DFT results

Compound; Space group; Case; Functional; Remark; Result; experimental value
monoclinic HfZrCN; #8; uniaxial [100] strain of -1.6%; LDA; -; "lattice constant a 10.51 Å; b lattice parameter 3.235 Å; unit-cell edge length c 9.106 Å; crystallographic density D_x 10.48 g/cc; nearest-neighbor distance averaged over all atoms 2.255 Å; d_min(C–first shell) 2.244 Å"; -
monoclinic Al4PAsSb2; #8; (100) biaxial strain, ε = +1%; HSE06@PBE; -; theoretical smallest direct gap 1.004 eV; -
orthorhombic Sr2ZnBi2; #72; uniaxial [001] strain of +1.2%; GGA-PBE; -; mean atomic volume 34.6 Å^3/atom; -
monoclinic GeSi2N4; #9; -; SCAN; -; theoretical smallest direct gap 3.740 eV; -
rock salt YTe; -; -; LDA; -; "electronic density of states near the Fermi level (within about 0.2 eV) 0.535 states/eV per atom; mean Fermi speed 8.296 10⁵ m/s"; -
BaCl2; P-62m; -; PBE+D3; without LO-TO splitting; highest-frequency Γ mode without LO–TO splitting 216 1/cm; -
BiInSeTe2; -; 2D sheet; GGA-PBE; -; ionization potential 5.37 eV; -
tetragonal BiVO4; #125; uniaxial [100] strain of +2.4%; B3LYP; -; theoretical band gap 2.67 eV; -
orthorhombic PtPdSn8; #21; -; GGA-PBE; -; mean atomic volume 24.7 Å^3/atom; -
Pb2ZrFeO6; Fm-3m; -; r²SCAN; -; net magnetic moment μ 0.20 μB/atom; -
LaMn2Ge2; I4/mmm; spins alternating (001) planes; GGA-PBEsol; -; net magnetic moment μ 0.00 μB/atom; LaMn2Ge2 (I4/mmm): saturation moment per atom 0.62 μB (single crystal, 0 K, magnetization)
MgGeTi2O6; R3; -; SevenNet-0+D3(BJ) (machine-learned potential); doubtful: the cell's symmetry or starting geometry may have kept it from a lower structure; mean atomic volume 11.0 Å^3/atom; -
HfZrSe4; P-3m1; +1.2% shear strain between [1-100] and [11-20]; PET-OMAD-S+D3(BJ) (machine-learned potential); -; "energy relative to the unstrained structure 0.390 meV atom⁻¹; shear stress σ_s 0.485 GPa"; -
BN; Fmm2; +2.4% uniaxial strain along [100]; GFN1-xTB (tight binding); doubtful; directionally averaged hole effective mass (harmonic mean) 1.396 m0; -
Pd; Fm-3m; -; optB86b-vdW; -; elastic constant C44 72.24 GPa; C44 71.2 GPa (single crystal)
SrTiO3; R3m; -; MACE-MPA-0 (machine-learned potential); -; "elastic constant C44 44.46 GPa; Poisson's ratio from the Hill-averaged bulk and shear moduli 0.289; polycrystalline P-wave velocity 6.600 km s⁻¹; aggregate shear-wave velocity V_S 3.593 km s⁻¹; Debye characteristic temperature from elastic data 515.8 K"; "SrTiO3 (Pm-3m): Poisson's ratio 0.24; SrTiO3 (perovskite, Pm-3m): longitudinal speed of sound 8.029 km/s (298 K, Hill average of single-crystal elastic constants, ultrasonic pulse), transverse speed of sound 4.778 km/s (298 K, Hill average of single-crystal elastic constants, ultrasonic pulse), Debye temperature 689.6 K (298 K, from elastic constants, from room-temperature elastic constants)"